Calculated properties

* PdAl2 (No. 225): r2SCAN (remark: not checked against measurements) Fermi surface area summed over both spins 38.9 Å⁻², mean Fermi velocity 11.7 ×10⁵ m/s, density of states at the Fermi level 0.367 states/(eV atom)
* CaPt2Ge2 (No. 129): PBEsol (remark: not checked against measurements; the lattice has imaginary phonons at 295 K in one or more functionals) Fermi surface area summed over both spins 23.4 Å⁻², mean Fermi velocity 6.09 ×10⁵ m/s, density of states at the Fermi level 0.452 states/(eV atom)
* B2 RuGa (Pm-3m): LAK (remark: not checked against measurements) Fermi surface area summed over both spins 52.1 Å⁻², mean Fermi velocity 6.97 ×10⁵ m/s, density of states at the Fermi level 0.875 states/(eV atom)
* B27 TiSi: RPBE (remark: not checked against measurements) Fermi surface area summed over both spins 9.80 Å⁻², mean Fermi velocity 3.58 ×10⁵ m/s, density of states at the Fermi level 0.267 states/(eV atom)
* Mo3B2 (No. 127): TASK (remark: not checked against measurements) Fermi surface area summed over both spins 34.7 Å⁻², mean Fermi velocity 6.32 ×10⁵ m/s, density of states at the Fermi level 0.438 states/(eV atom)
* Pt2Si (No. 139): RPBE (remark: not checked against measurements) Fermi surface area summed over both spins 27.5 Å⁻², mean Fermi velocity 11.3 ×10⁵ m/s, density of states at the Fermi level 0.255 states/(eV atom)
* D019 MoIr3: r2SCAN (remark: not checked against measurements) Fermi surface area summed over both spins 33.3 Å⁻², mean Fermi velocity 5.77 ×10⁵ m/s, density of states at the Fermi level 0.568 states/(eV atom)
* Au2TiAl (No. 225): r2SCAN (remark: not checked against measurements; the lattice has imaginary phonons at 295 K in one or more functionals) Fermi surface area summed over both spins 22.9 Å⁻², mean Fermi velocity 5.84 ×10⁵ m/s, density of states at the Fermi level 0.420 states/(eV atom)
* SrAg2Si2 (I4/mmm): r2SCAN + SOC (remark: not checked against measurements) Fermi surface area summed over both spins 19.8 Å⁻², mean Fermi velocity 9.03 ×10⁵ m/s, density of states at the Fermi level 0.277 states/(eV atom)
* CaPt5 (No. 191): RPBE (remark: not checked against measurements) Fermi surface area summed over both spins 25.8 Å⁻², mean Fermi velocity 5.65 ×10⁵ m/s, density of states at the Fermi level 0.586 states/(eV atom)
* Ti3B4 (No. 71): TASK (remark: not checked against measurements) Fermi surface area summed over both spins 21.8 Å⁻², mean Fermi velocity 5.06 ×10⁵ m/s, density of states at the Fermi level 0.280 states/(eV atom)
* Au3In (Pmmn), with the a axis shorter than b: RPBE (remark: not checked against measurements) Fermi surface area summed over both spins 31.7 Å⁻², mean Fermi velocity 12.5 ×10⁵ m/s, density of states at the Fermi level 0.319 states/(eV atom)